Ag₈Al (space group I4/mmm), (100) surface plane, thickness t = 4.3 Å
functional: r2SCAN meta-GGA
E_surf: 1.08 J/m2

Co₅Ir (space group Cm), (010) surface plane, thickness t = 3.8 Å
functional: DFT (PBEsol)
E_surf: 3.02 J/m2

BaAg4As2 (space group P42/mnm), (001) surface, 8.6 Å film
functional: r2SCAN meta-GGA
E_surf: 0.68 J/m2

AsCrTe (space group Pca2₁), (100) surface plane, thickness t = 9.4 Å
functional: HSE06 hybrid DFT
E_surf: 0.69 J/m2

AuHfZn₄ (space group P6/mmm), (11-20) surface plane, thickness t = 8.6 Å
functional: MS0
remark: doubtful: it includes the strain energy of another functional's geometry
E_surf: 1.38 J/m2

BeS₂Zn (space group I-42d), (110) surface plane, thickness t = 5.4 Å
functional: PET-OMat-S+D3(BJ) (machine-learned potential)
E_surf: 0.83 J/m2

GeIrZn₂ (space group P6₃/mmc), (0001) surface plane, thickness t = 8.2 Å
functional: LDA+SOC
E_surf: 1.30 J/m2

Ta3WRu2 (space group P4/mmm), (101) surface, 12.0 Å film
functional: HISS
remark: doubtful: it includes the strain energy of another functional's geometry
E_surf: 3.57 J/m2

AgZr₅ (space group P4/mmm), (101) surface plane, thickness t = 12.2 Å
functional: DFT (PBEsol)
E_surf: 1.86 J/m2

SrCaHgP2 (space group Cmc21), (110) surface, 12.3 Å film
functional: vdW-DF3-opt1
remark: doubtful: it includes the strain energy of another functional's geometry
E_surf: 1.06 J/m2

AlAs₃In₂ (space group Cmc2₁), (110) surface plane, thickness t = 4.1 Å
functional: HSE06 hybrid DFT
E_surf: 0.46 J/m2

ScZrSi (space group P4/nmm), (100) surface, 4.0 Å film
functional: SOGGA
remark: doubtful: it includes the strain energy of another functional's geometry
E_surf: 1.67 J/m2

WPd4 (space group R-3m), (10-11) surface, 7.1 Å film
functional: HSE06 hybrid DFT
remark: doubtful: it includes the strain energy of another functional's geometry
E_surf: 1.89 J/m2

AsMoP (space group Cmc2₁), (010) surface plane, thickness t = 11.5 Å
functional: DFT-LDA
remark: doubtful: it includes the strain energy of another functional's geometry
E_surf: 1.38 J/m2

CY₃ (space group Immm), (010) surface plane, thickness t = 5.0 Å
functional: PET-OMat-S (machine-learned potential)
E_surf: 0.68 J/m2

Au₂BiCu₂Sn₃ (space group P3m1), (11-20) surface plane, thickness t = 8.6 Å
functional: r2SCAN meta-GGA
E_surf: 0.70 J/m2

δ-phase O₁₂Y₄Zr₃, (0001) surface plane, thickness t = 8.8 Å
functional: r2SCAN meta-GGA
E_surf: 0.97 J/m2

B-Ta2O5 (space group C2/c), (001) surface, 10.7 Å film
functional: SevenNet-l3i5+D3(BJ) (machine-learned potential)
E_surf: 1.70 J/m2

Si₃Ti₂V (space group Amm2), (010) surface plane, thickness t = 5.6 Å
functional: BLYP
remark: doubtful: it includes the strain energy of another functional's geometry
E_surf: 1.43 J/m2

Ga₂Ti (space group I4₁/amd), (001) surface plane, thickness t = 18.1 Å
functional: HSEsol
remark: doubtful: it includes the strain energy of another functional's geometry
E_surf: 1.55 J/m2

MgS₄Y₈ (space group I4/m), (101) surface plane, thickness t = 11.0 Å
functional: PET-OMAD-S (machine-learned potential)
E_surf: 1.06 J/m2

CuPd₃Pt₂ (space group P4/mmm), (101) surface plane, thickness t = 10.7 Å
functional: PET-OMat-S (machine-learned potential)
E_surf: 1.63 J/m2

AsIn₂Sb (space group I-42d), (110) surface plane, thickness t = 6.7 Å
functional: DFT-LDA
remark: doubtful: it includes the strain energy of another functional's geometry
E_surf: 0.60 J/m2

AuIn₂Yb (space group Cmcm), (001) surface plane, thickness t = 11.3 Å
functional: MS-PBEl
remark: doubtful: it includes the strain energy of another functional's geometry
E_surf: 0.98 J/m2